When the H2O/2OH defect from one additional water molecule in amorphous In-Ga-Zn-O (cation composition 5:1:6) (at a site beside a void where it rests at charge 0 as two hydroxyls, with O bonded to Zn at 2.06 Å, In at 2.23 Å, In at 2.42 Å, and O bonded to Zn at 1.93 Å, Zn at 1.98 Å, Zn at 2.13 Å, Fermi level at the conduction band minimum, against water vapour) is calculated with HSE06 (relaxed in HSE06) (remark: a learned potential made the glass; not checked against measurements, and a related check on crystals missed; without dispersion; one site in one model), the formation energy (charge 0) is -1.49 eV. We ran HSE06 ΔSCF on r²SCAN+rVV10 geometries on a C atom (in C5H13AlO; bonded to 3 H and Al; one of 2 alike) of reacted AlMe2(OiPr) (inserted into a surface Ge-Si bond) on hydrogen-passivated Si$_{0.5}$Ge$_{0.5}$(100)-2×1 surface (one H on each dimer atom) (adsorbate coverage of 0.82 per nm²) (remark: its lab check passed, but had no case like this; one random arrangement of the alloy; other products may be lower) and found that its core-level C 1s binding energy (from the vacuum level of the adsorbate-free surface, calibrated to one measured line) is 287.96 eV. We ran ωB97M-V//PBE0-D3(BJ) on the gas-phase reaction Ti(CF3)Cl3 → TiCl3 + CF3 and found that its bond dissociation enthalpy at 298 K is 181.2 kJ/mol, its Gibbs energy of reaction at 298 K and 1 bar is 129 kJ/mol, its Gibbs energy of reaction at 500 K and 1 bar is 92 kJ/mol and its Gibbs energy of reaction at 700 K and 1 bar is 56 kJ/mol. We ran r²SCAN+rVV10 on co-substituted orthorhombic ZrO$_{2}$ (space group Pbcn, No. 60) with 12.5% Sc occupancy of the cation sites and 6.25% F occupancy of the anion sites (unstressed, disorder represented by a single Zr$_{28}$Sc$_{4}$O$_{60}$F$_{4}$ quasirandom cell) and found that its effective coordination number of F is 2.8 and its mean bond length of F is 2.212 Å. When initially bare wurtzite ZnO(10$\bar{1}$0) with 4.5 × 10¹⁴ O cm⁻² replaced by S (periodic surface cell, 1.34 nm² in area) is calculated with rev-vdW-DF2//r²SCAN+rVV10, the shift of the vacuum level from the unmodified surface (against the potential deep in the slab) is 0.57 eV. We ran LDA on r²SCAN+rVV10 geometries on a freestanding Ga$_{2}$O$_{3}$ membrane with (010) faces and 10 cation layers, taken from the β polymorph (C2/m) (Miller indices referred to a 12.2 × 3.0 × 5.8 Å cell, 2 H$_{2}$O adsorbed per 69 Å² surface cell on each side) (remark: the same calculation in r2SCAN+rVV10 missed its lab check) and found that its surface energy (mean of both faces, relative to the crystal and free H2O at 0 K) is 0.63 J/m2 and its energy change from the bare film (per H2O taken up, negative if favorable) is -2.127 eV. When a surface Hf atom (bonded to 5 O, and to O of the adsorbate; 0.9 Å below the adsorbate-free surface's top heavy atom) beside intact adsorbed EtOH on bare m-HfO$_{2}$(001) surface (adsorbate coverage of 0.95 per nm²) is calculated with PBEsol ΔSCF on r²SCAN+rVV10 geometries (remark: its lab check passed, but had no case like this; the surface is metastable, as it has a lower form; its calibration, in a metal, may not carry over; at best metastable, as a reacted form is lower; less sure for a transition metal in a compound), the core-level Hf 4f7/2 binding energy (from the vacuum level of the adsorbate-free surface, calibrated to one measured line) is 21.87 eV. When Si vacancy in CaSi2 (R-3m) (site of multiplicity 6 and symmetry 3m, lowest such form found) is calculated with r2SCAN meta-GGA, the relaxation volume (96-site supercell) is -8.9 Å³. We ran harmonic transition-state theory on rev-vdW-DF2 on dissociation of adsorbed SiCl$_{3}$CH$_{2}$CHCH$_{2}$ into adsorbed SiCl$_{2}$CH$_{2}$CHCH$_{2}$ and an adsorbed Cl atom on Si-terminated PtSi(011) (axes b < a < c) (remark: this method missed its lab check on barriers) and found that its log10 of the forward rate constant in s⁻¹ (200 °C) is 3.3, its log10 of the forward rate constant in s⁻¹ (300 °C) is 5.0, its log10 of the forward rate constant in s⁻¹ (400 °C) is 6.2, its log10 of the backward rate constant in s⁻¹ (300 °C, per site at unit coverages) is -4.1 and its log10 of the reaction probability per collision from the gas (300 °C) is -0.1. We ran ωB97X-D3(BJ) on gaseous Fe(O2CH)2⁺ (sextet, cation of: bis(formato)iron) and found that its Hirshfeld charge on the Fe atom is 0.91 e, its Hirshfeld charge on each formato ligand is 0.05 e, its Hirshfeld spin population on the Fe atom is 4.19 and its Hirshfeld spin population on each formato ligand is 0.41. We ran HSE06 hybrid DFT on S on C's site in C (Fd-3m) (in its lowest form at each charge) and found that its relaxation volume (charge +2, Fermi level at the valence band top) is 7.5 Å³, its relaxation volume (charge +2, Fermi level at the conduction band bottom) is 9.2 Å³, its slope of the formation energy with tensile biaxial strain in the (001) plane (charge +2, Fermi level at the valence band top) is -388 meV/% and its slope of the formation energy with tensile strain under uniaxial stress along [110] (charge +2, Fermi level at the valence band top) is -192 meV/%. We ran rev-vdW-DF2 on the Si-terminated tetragonal MoSi$_{2}$(112) surface with one Si atom at 0.5 Å depth replaced by As and found that its height of As above the clean surface's top atoms is -0.31 Å, its displacement of As from the lattice site is 0.16 Å, its distance from As to the nearest Si is 2.60 Å, its distance from As to the nearest Mo is 2.67 Å, its Bader charge of As is -0.45 e and its largest displacement of a host atom is 0.50 Å. When the first-order saddle point on the gas-phase ligand-exchange pathway from RhF6 + AlCl3 to RhClF5 + AlCl2F (quartet path, step 2 of 2) is calculated with ωB97X-D3(BJ), the magnitude of the imaginary frequency is 143 cm-1, the F-Al distance (additional bond between the two reactants) is 1.78 Å, the F-Al Mayer bond order (additional bond between the two reactants) is 0.64, the total Hirshfeld charge on the first reactant's atoms is -0.19 e and the net spin population on the first reactant's atoms is 1.91. We ran r²SCAN+rVV10 on the reaction HF(g) → HF(surface, split or whole) on (0001)-oriented β-phase Si$_{3}$N$_{4}$ with surface densities of 6.0 F/nm² and 6.0 NH/nm², onto which 5.3 HF/nm² have then adsorbed (periodic surface cell, 1.50 nm² in area) (remark: not checked against measurements; a rebuilt layer, which a real surface needn't reach) and found that its mean reaction energy (from zero up to this coverage) is -1.01 eV and its mean reaction energy (from 4.0 per nm² up to this coverage) is -1.12 eV. When dmbd adsorbed on Ru/Si-terminated CsCl-type RuSi(110) (dmbd: 2,3-dimethylbutadiene) is calculated with rev-vdW-DF2, the zero-point energy change on adsorption is 0.04 eV, the net Bader charge on the adsorbate is -0.22 e, the work function change on adsorption (one adsorbate per 0.97 nm²) is -0.96 eV and the highest harmonic wavenumber of the adsorbate is 3096 cm-1. We ran HSE06 on r²SCAN geometries on a Zn atom (neighbours O at 1.90, 1.95, 2.07 and 2.11 Å; H at 1.77 Å; nearest metal Ga at 2.91 Å; 1.77 Å from the defect) at interstitial H (charge 0; as H on metal; nearest metals Zn at 1.8 Å, In at 2.4 Å, Zn at 2.6 Å, In at 2.7 Å and Zn at 2.8 Å) in a-InGaZnO$_{4}$ at a low density of 5.24 g/cm³ (remark: a learned potential made the glass; the structure isn't a minimum in HSE06; the isotropic part lacks core polarization; this form is never the stable one in HSE06) and found that its isotropic ⁶⁷Zn hyperfine coupling is -77.4 MHz, its principal ⁶⁷Zn hyperfine value (smallest in size) is -62.9 MHz, its principal ⁶⁷Zn hyperfine value (middle in size) is -74.0 MHz and its principal ⁶⁷Zn hyperfine value (largest in size) is -95.2 MHz. When wurtzite Ga$_{0.75}$Sc$_{0.25}$N:O with 12.5% anion-site substitution and 4.17% of cation sites vacant for charge compensation (zero stress, one Ga$_{34}$Sc$_{12}$N$_{42}$O$_{6}$ special quasirandom structure (SQS), single-domain) is calculated with DFT-LDA (remark: not checked against measurements), the elastic constant C11 is 273 GPa, the elastic constant C12 is 136 GPa, the elastic constant C13 is 109 GPa, the elastic constant C33 is 238 GPa and the elastic constant C44 is 74 GPa. When HCOOH adsorbed on Ru(0001) precovered with 1.9 (EtCp) per nm² (1.59 nm² cell) is calculated with rev-vdW-DF2 (remark: this method missed its lab check on clean surfaces; the clean surface's cell may differ in width), the change in adsorption energy from the clean surface (positive if weaker) is 0.09 eV. When the initial uptake of (1-ethyl-1,4-cyclohexadiene)(ethylbenzene)ruthenium with no inhibitor on bare TiN(100) versus amorphous SiO$_{2}$ with 4.1 OH per nm² (partial pressure of the precursor: 10 Pa) is calculated with transition-state theory on rev-vdW-DF2//r²SCAN+rVV10 (no better than guessing on published processes) (remark: this method missed its lab check on sticking probabilities; first steps on ideal surfaces, not a film's selectivity; one patch of a glass that a learned potential made; the limits are for a further step that takes 1 s or no time; the reference surface relaxed to a lower form; the slab has a lower form; this approach missed its lab check on selectivity; uptake on SiO2 is rough; uptake on TiN(100) may be too low), the lower limit of log10 of the uptake rate on TiN(100) over that on SiO2 (150 °C) is -10.2, the lower limit of log10 of the uptake rate on TiN(100) over that on SiO2 (250 °C) is -8.2, the lower limit of log10 of the uptake rate on TiN(100) over that on SiO2 (350 °C) is -6.7, the upper limit of log10 of the uptake rate on TiN(100) over that on SiO2 (150 °C) is -4.1, the upper limit of log10 of the uptake rate on TiN(100) over that on SiO2 (250 °C) is -0.4 and the upper limit of log10 of the uptake rate on TiN(100) over that on SiO2 (350 °C) is 0.4. We ran TASK on r²SCAN geometries on SnO$_{2}$:Cl (P42/mnm, 1.56% of O sites, [Cl] = 8.6×10²⁰ cm⁻³) (host at its undoped r2SCAN lattice constants, regularly spaced neutral dopants with local mm2 symmetry, without spin-orbit effects) (remark: the same calculation in HSE06 missed its lab check; another form is close in energy, and other methods may prefer it) and found that its rise of the absorption edge (undoped host with as many electrons in rigid bands) is 1.202 eV, its optical effective mass (undoped host with as many electrons in rigid bands) is 0.388 m_e and its unscreened plasma energy (undoped host with as many electrons in rigid bands) is 1.75 eV. We ran transition-state theory on HSE06-D3(BJ)//r²SCAN+rVV10 on the reaction MoOCl4 → MoOCl3* + Cl* on a-TiO$_{2}$ (4.1 OH/nm²) (1.46 nm² supercell, gas pressure 10 Pa) (remark: r2SCAN+rVV10 missed its lab check on sticking probabilities; a lower path may exist; one patch of a glass that a learned potential made) and found that its log10 of the rate constant of the reaction from the adsorbed state in s⁻¹ (250 °C) is 7.0. When ligand exchange between [HfF$_{2}$(OH)$_{4}$]²⁻ and HF in water (yielding [HfF$_{3}$(OH)$_{3}$]²⁻ + H$_{2}$O) is calculated with ωB97M-V/SMD//B3LYP-D4 with 12 explicit outer waters (remark: not checked against measurements, and ωB97M-V/SMD's mean absolute error on binding constants is 1.8 log units), the log10 of the equilibrium constant at 25 °C is 8.8 and the standard Gibbs energy of reaction at 25 °C is -50.0 kJ/mol. We ran RPBE//r²SCAN+rVV10 on the reaction SiHCl3(g) → SiCl3* + H* (dissociative adsorption) at the two atoms of one dimer (bare Si and bare Si) on 2×1-reconstructed Si(001) with all other surface sites terminated by Cl (simulation box cross-sectional area: 2.36 nm2) (remark: r2SCAN+rVV10 missed its lab check on barriers) and found that its activation barrier (from the adsorbed state) is 0.91 eV, its transition-state energy (relative to the separated reactants) is 1.15 eV, its reverse barrier is 2.08 eV and its overall barrier (largest rise from any state to a later one) is 1.15 eV. When SiH2(NHtBu)2 adsorbed on bare rutile SnO2(110) (undissociated, 0.58 molecules/nm²) is calculated with r²SCAN+rVV10 (remark: at best metastable, as a reacted form is lower in r2SCAN+rVV10), the shortest bond from adsorbate N to surface Sn is 2.36 Å, the shortest bond from adsorbate H to surface Sn is 2.00 Å, the shortest hydrogen bond (N-H···O, from the adsorbate's H to the acceptor) is 1.85 Å, the largest change in Si-N bond length on adsorption is 0.090 Å, the largest change in C-N bond length on adsorption is 0.085 Å and the largest change in Si-H bond length on adsorption is 0.058 Å.